First-principles data

When the reaction N2* → 2 N* on Ir(111) precovered with 3.9 NH per nm² (1.03 nm² cell) is calculated with harmonic transition-state theory on optB88-vdW//rev-vdW-DF2 (remark: the same calculation in rev-vdW-DF2 missed its lab check on clean surfaces' barriers; the layer rearranges into a lower form than its reference; the barrier may be far too high, as the path may not begin at the reactant's lowest pose; counts from the reactant's rearranged layer; the top may be too high, as its layer is in a higher form than the reactant's; the search may have missed a lower arrangement of the layer), the log10 of the forward rate constant in s⁻¹ (200 °C) is -19.2, the log10 of the forward rate constant in s⁻¹ (300 °C) is -13.7, the log10 of the forward rate constant in s⁻¹ (400 °C) is -9.9 and the log10 of the backward rate constant in s⁻¹ (300 °C, per site at unit coverages) is -7.8.

We ran harmonic transition-state theory on r2SCAN+rVV10//rev-vdW-DF2 on scission of surface-bound CCN into surface-bound CN and a carbon adatom on the Ni/Si termination of NiSi(111) (remark: the same calculation in rev-vdW-DF2 missed its lab check on barriers) and found that its log10 of the forward rate constant in s⁻¹ (200 °C) is -10.4, its log10 of the forward rate constant in s⁻¹ (300 °C) is -6.1 and its log10 of the forward rate constant in s⁻¹ (400 °C) is -3.1.

We ran harmonic transition-state theory on r2SCAN+rVV10//rev-vdW-DF2 on RuOF* → RuO* + F* on Ru(0001) precovered with 7.9 O/nm² (slab area 1.02 × 10⁻¹⁴ cm² per cell) (remark: the same calculation in rev-vdW-DF2 missed its lab check on clean surfaces' barriers; the barrier may be too high, as the path starts above the reactants' lowest state) and found that its log10 of the forward rate constant in s⁻¹ (200 °C) is -1.3, its log10 of the forward rate constant in s⁻¹ (300 °C) is 1.3, its log10 of the forward rate constant in s⁻¹ (400 °C) is 3.0 and its log10 of the backward rate constant in s⁻¹ (300 °C, per site at unit coverages) is 10.0.

We ran harmonic transition-state theory on r2SCAN+rVV10//rev-vdW-DF2 on the reaction HCl* → Cl* + H* on Si-terminated tetragonal MoSi2(112) (remark: the same calculation in rev-vdW-DF2 missed its lab check on barriers) and found that its log10 of the forward rate constant in s⁻¹ (200 °C) is 9.9, its log10 of the forward rate constant in s⁻¹ (300 °C) is 10.2, its log10 of the forward rate constant in s⁻¹ (400 °C) is 10.4, its log10 of the backward rate constant in s⁻¹ (300 °C, per site at unit coverages) is -5.5 and its log10 of the reaction probability per collision from the gas (300 °C) is -1.5.

When the elementary step WOI* + * → WO* + I* on W(110) is calculated with harmonic transition-state theory on RPBE//rev-vdW-DF2, the log10 of the forward rate constant in s⁻¹ (200 °C) is 8.7, the log10 of the forward rate constant in s⁻¹ (300 °C) is 9.4, the log10 of the forward rate constant in s⁻¹ (400 °C) is 9.8 and the log10 of the backward rate constant in s⁻¹ (300 °C, per site at unit coverages) is 12.6.

We ran harmonic transition-state theory on optB88-vdW//rev-vdW-DF2 on the elementary step CHNH$_{2}$* + * → CNH$_{2}$* + H* on Rh(111) (remark: the same calculation in rev-vdW-DF2 missed its lab check on barriers) and found that its log10 of the forward rate constant in s⁻¹ (200 °C) is 9.9, its log10 of the forward rate constant in s⁻¹ (300 °C) is 10.7, its log10 of the forward rate constant in s⁻¹ (400 °C) is 11.2 and its log10 of the backward rate constant in s⁻¹ (300 °C, per site at unit coverages) is 4.3.

When the reaction CH3OH* → CH2OH* + H* on Si-terminated C49-TiSi2(021) (axes a < c < b) is calculated with harmonic transition-state theory on r2SCAN+rVV10//rev-vdW-DF2 (remark: the same calculation in rev-vdW-DF2 missed its lab check on barriers), the log10 of the forward rate constant in s⁻¹ (200 °C) is -0.3, the log10 of the forward rate constant in s⁻¹ (300 °C) is 1.7, the log10 of the forward rate constant in s⁻¹ (400 °C) is 3.2, the log10 of the backward rate constant in s⁻¹ (300 °C, per site at unit coverages) is -4.3 and the log10 of the reaction probability per collision from the gas (300 °C) is -9.6.

When the reaction cyclo[CH2CH2CHCHCH]* → CpH* + H* on Ru/Si-terminated CsCl-type RuSi(110) is calculated with harmonic transition-state theory on RPBE//rev-vdW-DF2, the log10 of the forward rate constant in s⁻¹ (200 °C) is 8.5, the log10 of the forward rate constant in s⁻¹ (300 °C) is 9.4, the log10 of the forward rate constant in s⁻¹ (400 °C) is 10.1 and the log10 of the backward rate constant in s⁻¹ (300 °C, per site at unit coverages) is 9.5.

When *C$_{2}$H$_{5}$ → *C$_{2}$H$_{4}$ + *H on the Co/Si-terminated CoSi(100) facet is calculated with harmonic transition-state theory on rev-vdW-DF2 (remark: this method missed its lab check on barriers), the log10 of the forward rate constant in s⁻¹ (200 °C) is 7.1, the log10 of the forward rate constant in s⁻¹ (300 °C) is 8.2, the log10 of the forward rate constant in s⁻¹ (400 °C) is 8.9 and the log10 of the backward rate constant in s⁻¹ (300 °C, per site at unit coverages) is 7.7.

We ran harmonic transition-state theory on rev-vdW-DF2 on *AlClI$_{2}$ → *AlClI + *I on the Al/Sc-terminated Al$_{3}$Sc(111) facet (remark: this method missed its lab check on barriers) and found that its log10 of the forward rate constant in s⁻¹ (200 °C) is 11.9, its log10 of the forward rate constant in s⁻¹ (300 °C) is 12.0, its log10 of the forward rate constant in s⁻¹ (400 °C) is 12.1, its log10 of the backward rate constant in s⁻¹ (300 °C, per site at unit coverages) is 10.7 and its log10 of the reaction probability per collision from the gas (300 °C) is 0.0.

When bond cleavage in Mo(NH)F$_{5}$* yielding MoNF$_{5}$* and H* on the Mo/N-terminated (001) facet of β-phase Mo$_{2}$N is calculated with harmonic transition-state theory on r2SCAN+rVV10//rev-vdW-DF2 (remark: the same calculation in rev-vdW-DF2 missed its lab check on barriers; may include the slab's own magnetism), the log10 of the forward rate constant in s⁻¹ (200 °C) is 4.4, the log10 of the forward rate constant in s⁻¹ (300 °C) is 5.8, the log10 of the forward rate constant in s⁻¹ (400 °C) is 6.9 and the log10 of the backward rate constant in s⁻¹ (300 °C, per site at unit coverages) is -1.1.

We ran harmonic transition-state theory on r2SCAN+rVV10//rev-vdW-DF2 on the surface reaction Co(CH$_{3}$)Cl(ads) + H(ads) → CoCl(ads) + CH$_{4}$(ads) on Co(0001) (remark: the same calculation in rev-vdW-DF2 missed its lab check on barriers; the saddle is only one stage's, and another may be higher; DFT didn't follow the whole path) and found that its log10 of the forward rate constant in s⁻¹ (200 °C, per site at unit coverages) is 4.0, its log10 of the forward rate constant in s⁻¹ (300 °C, per site at unit coverages) is 5.8, its log10 of the forward rate constant in s⁻¹ (400 °C, per site at unit coverages) is 7.0 and its log10 of the backward rate constant in s⁻¹ (300 °C, per site at unit coverages) is 5.0.

We ran harmonic transition-state theory on rev-vdW-DF2 on MoF$_{6}$_ads + SiH$_{3}$_ads → MoF$_{5}$_ads + SiH$_{3}$F_ads over Mo(110) (remark: this method missed its lab check on barriers; an adsorbed state has a lower form, perhaps behind a barrier; only an estimate, as no saddle converged) and found that its log10 of the forward rate constant in s⁻¹ (200 °C, per site at unit coverages) is -1.0, its log10 of the forward rate constant in s⁻¹ (300 °C, per site at unit coverages) is 1.3 and its log10 of the forward rate constant in s⁻¹ (400 °C, per site at unit coverages) is 3.0.

We ran harmonic transition-state theory on RPBE//rev-vdW-DF2 on SiH$_{3}$I(ads) → SiH$_{2}$I(ads) + H(ads) on Si-terminated NiSi$_{2}$(111) (remark: the reactant is unbound in this method, so this means little) and found that its log10 of the forward rate constant in s⁻¹ (200 °C) is 6.6, its log10 of the forward rate constant in s⁻¹ (300 °C) is 7.6 and its log10 of the forward rate constant in s⁻¹ (400 °C) is 8.2.

We ran harmonic transition-state theory on RPBE//rev-vdW-DF2 on the reaction AlH(CH$_{3}$)$_{2}$* + IrF$_{6}$* → AlH(CH$_{3}$)$_{2}$F* + IrF$_{5}$* on the Al/Ir-terminated IrAl(110) surface (remark: a bond is so stretched that an adsorbate may be little more than its pieces; the surface itself rearranges; the barrier may be far too high, as the path may not begin at the reactant's lowest pose; the saddle is mainly another motion than the bond's breaking; further bonds break past the saddle) and found that its log10 of the forward rate constant in s⁻¹ (200 °C, per site at unit coverages) is 5.3, its log10 of the forward rate constant in s⁻¹ (300 °C, per site at unit coverages) is 6.5 and its log10 of the forward rate constant in s⁻¹ (400 °C, per site at unit coverages) is 7.4.

When the dissociation of adsorbed SiH$_{2}$N(CH$_{3}$)$_{2}$ to adsorbed N(CH$_{3}$)$_{2}$ and SiH$_{2}$ on Si-terminated TiSi(210) (lattice constants b < c < a) is calculated with harmonic transition-state theory on rev-vdW-DF2 (remark: this method missed its lab check on barriers), the log10 of the forward rate constant in s⁻¹ (200 °C) is 5.6, the log10 of the forward rate constant in s⁻¹ (300 °C) is 7.0, the log10 of the forward rate constant in s⁻¹ (400 °C) is 8.0 and the log10 of the backward rate constant in s⁻¹ (300 °C, per site at unit coverages) is 10.0.

We ran harmonic transition-state theory on r2SCAN+rVV10//rev-vdW-DF2 on the reaction Al(CH3CH(CH2)CH3)3I* → Al(CH3CH(CH2)CH3)2I* + CH3CH(CH2)CH3* on Al-terminated γ-TiAl(110) (remark: the same calculation in rev-vdW-DF2 missed its lab check on barriers; the slab's lower magnetic state isn't used) and found that its log10 of the forward rate constant in s⁻¹ (200 °C) is 6.5, its log10 of the forward rate constant in s⁻¹ (300 °C) is 7.5, its log10 of the forward rate constant in s⁻¹ (400 °C) is 8.2 and its log10 of the backward rate constant in s⁻¹ (300 °C, per site at unit coverages) is 4.4.

We ran harmonic transition-state theory on r2SCAN+rVV10//rev-vdW-DF2 on cleavage of iodine from surface-bound AlCl2I, with AlCl2 and I both staying adsorbed, on Al3Ti(110) terminated by aluminum (remark: the same calculation in rev-vdW-DF2 missed its lab check on barriers) and found that its log10 of the forward rate constant in s⁻¹ (200 °C) is 11.7, its log10 of the forward rate constant in s⁻¹ (300 °C) is 11.9, its log10 of the forward rate constant in s⁻¹ (400 °C) is 12.0, its log10 of the backward rate constant in s⁻¹ (300 °C, per site at unit coverages) is 11.7 and its log10 of the reaction probability per collision from the gas (300 °C) is 0.0.

When the reaction AlH2Br* → AlHBr* + H* on Al-terminated Al3Ta(110) is calculated with harmonic transition-state theory on optB88-vdW//rev-vdW-DF2 (remark: the same calculation in rev-vdW-DF2 missed its lab check on barriers), the log10 of the forward rate constant in s⁻¹ (200 °C) is 6.1, the log10 of the forward rate constant in s⁻¹ (300 °C) is 7.4, the log10 of the forward rate constant in s⁻¹ (400 °C) is 8.4 and the log10 of the reaction probability per collision from the gas (300 °C) is 0.0.

When CH$_{3}$NH(ads) → CH$_{3}$N(ads) + H(ads) on Al-terminated RuAl(100) is calculated with harmonic transition-state theory on RPBE//rev-vdW-DF2, the log10 of the forward rate constant in s⁻¹ (200 °C) is 0.3, the log10 of the forward rate constant in s⁻¹ (300 °C) is 2.7, the log10 of the forward rate constant in s⁻¹ (400 °C) is 4.4 and the log10 of the backward rate constant in s⁻¹ (300 °C, per site at unit coverages) is 7.8.

When SiI$_{2}$CH$_{3}$* dissociation into CH$_{3}$* and SiI$_{2}$* on Cu(111) is calculated with harmonic transition-state theory on RPBE//rev-vdW-DF2 (remark: the barrier may be too low, as DFT didn't follow the whole path), the log10 of the forward rate constant in s⁻¹ (200 °C) is -3.8, the log10 of the forward rate constant in s⁻¹ (300 °C) is -0.9, the log10 of the forward rate constant in s⁻¹ (400 °C) is 1.1 and the log10 of the backward rate constant in s⁻¹ (300 °C, per site at unit coverages) is -0.1.

When the reaction Ni(CH$_{3}$N(CH$_{3}$)CH$_{2}$C(CH$_{3}$)O)* → Ni* + CH$_{3}$N(CH$_{3}$)CH$_{2}$C(CH$_{3}$)O* on Al/Ni-terminated NiAl(110) is calculated with harmonic transition-state theory on optB88-vdW//rev-vdW-DF2 (remark: the same calculation in rev-vdW-DF2 missed its lab check on barriers), the log10 of the forward rate constant in s⁻¹ (200 °C) is 1.2, the log10 of the forward rate constant in s⁻¹ (300 °C) is 2.9, the log10 of the forward rate constant in s⁻¹ (400 °C) is 4.2 and the log10 of the backward rate constant in s⁻¹ (300 °C, per site at unit coverages) is 6.8.

When BBB* ⟶ B2* + B* at the Si-terminated (011) facet of RhSi (MnP structure type, lattice constants b < a < c) is calculated with harmonic transition-state theory on RPBE//rev-vdW-DF2, the log10 of the forward rate constant in s⁻¹ (200 °C) is 2.3, the log10 of the forward rate constant in s⁻¹ (300 °C) is 4.1, the log10 of the forward rate constant in s⁻¹ (400 °C) is 5.4 and the log10 of the backward rate constant in s⁻¹ (300 °C, per site at unit coverages) is 11.3.

We ran harmonic transition-state theory on optB88-vdW//rev-vdW-DF2 on the reaction HBr* → Br* + H* on Si-terminated Mo5Si3(110) (remark: the same calculation in rev-vdW-DF2 missed its lab check on barriers; no saddle was found on the path) and found that its log10 of the forward rate constant in s⁻¹ (200 °C) is 12.9, its log10 of the forward rate constant in s⁻¹ (300 °C) is 13.0, its log10 of the forward rate constant in s⁻¹ (400 °C) is 13.1, its log10 of the backward rate constant in s⁻¹ (300 °C, per site at unit coverages) is -3.1 and its log10 of the reaction probability per collision from the gas (300 °C) is 0.0.